Simulation summary

| Formula | Space group | Case | Functional | Remark | Result |
|---|---|---|---|---|---|
| PtTe | P42/mmc | (101) surface, 10.2 Å film | DFT (r2SCAN) | - | specific surface energy 0.59 J/m2 |
| monoclinic TaPd7 intermetallic | C2/m | Li_Pd (next to 8 Pd and 4 Ta), 1 in 28 | DFT-PBEsol | doubtful | substitution energy 0.41 eV |
| tetragonal TiCu8 intermetallic | I4/mmm | - | DFT (r2SCAN) | - | a 7.758 angstrom; length of lattice vector c 3.601 angstrom; D_calc 8.524 g cm⁻³; nearest-neighbor distance averaged over all atoms 2.540 angstrom; avg. distance from Cu to its 12 NNs 2.570 angstrom |
| tetragonal HfTiNb2Ge2 (hafnium titanium niobium germanide) | I4mm | - | hybrid DFT (HSE06) | - | electronic density of states near the Fermi level (within about 0.2 eV) 0.382 states/eV per atom |
| rhombohedral Cs2InBiI6 (cesium indium bismuth iodide) | R-3 | (10-10) surface plane, 5.1 Å film | PET-OMat-S (machine-learned potential) | - | specific surface energy 0.09 J/m2 |
| Fe9Ge | C2/m | (010) surface, 4.0 Å film | HSE12s | - | magnetic moment per atom 2.86 Bohr magnetons per atom |
| orthorhombic LaAuSi (lanthanum gold silicide) | Cmcm | - | MS1 | - | electronic density of states near the Fermi level (within about 0.4 eV) 0.507 states/eV per atom |
| Sr3Ag11 | C2/m | K substituting for Sr (16-fold site), 1 in 6 | rMS-RPBEl | doubtful: it includes the strain energy of another functional's geometry | substitution energy 1.61 eV |
| monoclinic InAlS3 (indium aluminum sulfide) | C2/m | - | HISS+SOC | - | calculated direct band gap 3.125 eV; hole effective mass mh* harmonically averaged over directions 3.180 mₑ |
| tetragonal ordered CdS0.5Se0.5 | I4_1/amd | (110) surface plane, 7.8 Å film | DFT (r2SCAN) | - | nearest-neighbor distance averaged over all atoms 2.594 angstrom; vertical distance between the film's topmost and bottommost nuclei 6.262 angstrom; minimum interatomic distance 2.555 angstrom |
| tetragonal Sr2AuAg3Al4 intermetallic | P-4m2 | neutral Sr_i, 30-atom cell, from the pure elements | r²SCAN-L | doubtful: it includes the strain energy of another functional's geometry | E_f 2.92 eV |
| monoclinic ordered Sn0.4Ge0.6 | C2/m | - | AM05 | - | electronic density of states near the Fermi level (within about 0.4 eV) 0.117 states/eV per atom |
| WB | - | (100) film, about 10 Å thick | hybrid DFT (HSE06) | - | workfunction 4.75 eV |
| monoclinic AsNb3P3Ta | Cm | Sb_P (site 5 of 6), 1 in 12 | hybrid DFT (HSE06) | - | electronic density of states near the Fermi level (within about 0.4 eV) 0.156 states/eV per atom |
| rhombohedral ordered Ag3In0.5Al0.5 | R-3 | Pb_In, 1 in 4 | hybrid DFT (HSE06) | - | electronic density of states near the Fermi level (within about 0.4 eV) 0.221 states/eV per atom |
| orthorhombic As3Cu4GeSr2 | C222 | Hf_Sr, 1 in 6 | HISS | - | electronic density of states near the Fermi level (within about 0.4 eV) 0.134 states/eV per atom |
| Y2Au3Zn4Al | P-4m2 | - | HSEsol | - | electronic density of states near the Fermi level (within about 0.4 eV) 0.391 states/eV per atom |
| monoclinic Ge3SiTiW | C2 | neutral Si_Ge (next to 7 Ge, 2 Si, 2 Ti and 3 W), 36-atom cell | DFT-PBEsol | - | electronic density of states near the Fermi level (within about 0.4 eV) 0.424 states/eV per atom |
| tetragonal CaNiRuGe2 (calcium nickel ruthenium germanide) | I-4m2 | (100) surface plane, 8.0 Å film | optB86b-vdW | doubtful: it includes the strain energy of another functional's geometry | specific surface energy 1.63 J/m2 |
| tetragonal Ti8Zn intermetallic | I4/mmm | (100) surface plane, 8.6 Å film | DFT (r2SCAN) | - | electronic density of states near the Fermi level (within about 0.2 eV) 1.335 states/eV per atom |
| Sb2Sr2Te | - | (101)-oriented film, about 12 Å thick (on the ordered crystal's own axes), with Bi for the outermost Sb | vdW-DF3-opt1 | - | ionization energy 2.80 eV |
| MgLaNiAl | Cmc21 | - | DFT (r2SCAN) | - | calculated bandgap energy 0.00 eV |
| tetragonal Ca2AgZn3Sn4 intermetallic | P-4m2 | neutral Zn_Sn (site 1 of 3), 30-atom cell | v2-sregTM | - | electronic density of states near the Fermi level (within about 0.4 eV) 0.294 states/eV per atom |
| orthorhombic SrAu2SnS4 (strontium gold tin sulfide) | I222 | (100) surface plane, 12.9 Å film | vdW-DF2 | - | calculated bandgap energy 1.44 eV |